Calculated properties

With r2SCAN meta-GGA, we obtain for Na3WN3 (Cc) a theoretical density of 4.60 g/cc, a decomposition energy ΔEd (compound minus competing phases) of -59 meV atom⁻¹ and an atomization energy per atom of 4.26 eV atom⁻¹.

With r2SCAN meta-GGA, we obtain for CaZnP2 (calcium zinc phosphide) (R-3m) a theoretical density of 3.50 g/cc, an atomization energy per atom of 2.91 eV atom⁻¹ and a density of states at the Fermi energy of 0.307 per eV per atom.

With r2SCAN meta-GGA, we obtain for ReAl4 (Im-3m) a theoretical density of 5.03 g/cc, a decomposition energy ΔEd (compound minus competing phases) of 187 meV atom⁻¹, an atomization energy per atom of 4.50 eV atom⁻¹ and a density of states at the Fermi energy of 0.43 per eV per atom. Experimentally, ReAl4 (phase not stated) has a density of 6.485 g/cm³ (X-ray).

Calculations on Ni5Be2H2 (nickel beryllium hydride) (I4/mmm) with r2SCAN meta-GGA yield a theoretical density of 7.44 g/cc, a decomposition energy ΔEd (compound minus competing phases) of 7 meV atom⁻¹, an atomization energy per atom of 4.15 eV atom⁻¹ and a density of states at the Fermi energy of 0.36 per eV per atom.

Calculations on RaBaSn2O6 (radium barium tin oxide) (Fm-3m) with r2SCAN meta-GGA yield a theoretical density of 8.06 g/cc, a decomposition energy ΔEd (compound minus competing phases) of 2 meV atom⁻¹ and an atomization energy per atom of 5.12 eV atom⁻¹.

Calculations on LuPdGe (P-62m) with r2SCAN meta-GGA yield a theoretical density of 10.58 g/cc, an atomization energy per atom of 5.01 eV atom⁻¹ and a density of states at the Fermi energy of 0.309 per eV per atom.

With r2SCAN+rVV10, we obtain for CsSnVO4 (cesium tin vanadium oxide) (P3m1) a theoretical density of 4.05 g/cc, a decomposition energy ΔEd (compound minus competing phases) of 41 meV atom⁻¹ and an atomization energy per atom of 5.18 eV atom⁻¹.

Calculations on Na2Zn2AsP (P-6m2) with r2SCAN meta-GGA yield a theoretical density of 3.76 g/cc, a decomposition energy ΔEd (compound minus competing phases) of 8 meV atom⁻¹ and an atomization energy per atom of 2.43 eV atom⁻¹.

With r2SCAN meta-GGA, we obtain for Li3Pt3H4 (lithium platinum hydride) (P-3m1) a theoretical density of 10.60 g/cc, a decomposition energy ΔEd (compound minus competing phases) of 68 meV atom⁻¹, an atomization energy per atom of 3.54 eV atom⁻¹ and a density of states at the Fermi energy of 0.15 per eV per atom.

Calculations on Hf3SbTe3 (P6_3/m) with GGA-PBEsol yield a theoretical density of 8.62 g/cc and a density of states at the Fermi energy of 0.54 per eV per atom.

Calculations on BaRuP (P4/nmm) with optB86b-vdW yield a theoretical density of 5.64 g/cc, a decomposition energy ΔEd (compound minus competing phases) of -5 meV atom⁻¹ and a density of states at the Fermi energy of 0.68 per eV per atom.

With r2SCAN+rVV10, we obtain for Ti2(CN2)N2 (P-3m1) a theoretical density of 3.73 g/cc and an atomization energy per atom of 6.32 eV atom⁻¹.

With r2SCAN meta-GGA, we obtain for NaLuGe (F-43m) a theoretical density of 5.82 g/cc, a decomposition energy ΔEd (compound minus competing phases) of 187 meV atom⁻¹ and an atomization energy per atom of 3.49 eV atom⁻¹.

With r2SCAN meta-GGA, we obtain for BeTe (P63mc) a theoretical density of 5.01 g/cc, a decomposition energy ΔEd (compound minus competing phases) of -463 meV atom⁻¹ and an atomization energy per atom of 3.50 eV atom⁻¹. In the lab, BeTe (F-43m) shows a cohesive energy of 661 kJ/mol (heats of formation). In the lab, BeTe (zincblende, F-43m) shows a density of 5.09 g/cm³ (calculated density).

Calculations on TlAlSe2 (thallium aluminum selenide) (I4/mcm) with r2SCAN+rVV10 yield a theoretical density of 6.25 g/cc, a decomposition energy ΔEd (compound minus competing phases) of -71 meV atom⁻¹ and an atomization energy per atom of 3.75 eV atom⁻¹.

With r2SCAN+rVV10, we obtain for AlO(OH) (Pmn21) a theoretical density of 3.57 g/cc and a decomposition energy ΔEd (compound minus competing phases) of 26 meV atom⁻¹. Experimentally, it has a density of 3.533 g/cm³ (δ).

With r2SCAN+rVV10, we obtain for Cl4Cs2FPt (P4/mmm) a theoretical density of 4.24 g/cc, a decomposition energy ΔEd (compound minus competing phases) of 54 meV atom⁻¹ and an atomization energy per atom of 3.47 eV atom⁻¹.

Calculations on PdIn4 intermetallic (Im-3m) with r2SCAN meta-GGA yield a theoretical density of 7.50 g/cc, a decomposition energy ΔEd (compound minus competing phases) of 116 meV atom⁻¹, an atomization energy per atom of 2.93 eV atom⁻¹ and a density of states at the Fermi energy of 0.47 per eV per atom.

Calculations on rock-salt titanium mononitride (Fm-3m) with GGA-PBEsol yield a theoretical density of 5.53 g/cc and a density of states at the Fermi energy of 0.40 per eV per atom. When it is measured, the density is 5.29 g/cm³.

Calculations on sodium tetrafluoroaurate (I4/mcm) with r2SCAN meta-GGA yield a theoretical density of 5.98 g/cc, a decomposition energy ΔEd (compound minus competing phases) of -98 meV atom⁻¹ and an atomization energy per atom of 3.25 eV atom⁻¹. As measured, it has a density of 5.88 g/cm³ (KBrF4 type, powder, X-ray density).

With r2SCAN meta-GGA, we obtain for yttrium carbodiimide (C2/m) a theoretical density of 2.74 g/cc and a decomposition energy ΔEd (compound minus competing phases) of 13 meV atom⁻¹.

With r2SCAN+rVV10, we obtain for Sr4Bi2O (I4/mmm) a theoretical density of 5.97 g/cc, a decomposition energy ΔEd (compound minus competing phases) of -72 meV atom⁻¹ and an atomization energy per atom of 3.98 eV atom⁻¹.

With r2SCAN meta-GGA, we obtain for indium monotelluride (R-3m) a theoretical density of 5.35 g/cc, a decomposition energy ΔEd (compound minus competing phases) of -50 meV atom⁻¹ and an atomization energy per atom of 2.81 eV atom⁻¹. When InTe (tetragonal, I4/mcm) is measured, the density is 6.29 g/cm³.

With r2SCAN meta-GGA, we obtain for CuCoS4 (copper cobalt sulfide) (P2_1/c) a theoretical density of 4.63 g/cc, a decomposition energy ΔEd (compound minus competing phases) of 35 meV atom⁻¹, an atomization energy per atom of 3.72 eV atom⁻¹ and a density of states at the Fermi energy of 0.33 per eV per atom.